Computed values

crystal & space group & functional & formation energy [eV per atom] \\
\hline
rhombohedral Fe2LiKCs4F12 & R-3m & r2SCAN+U & -2.97 \\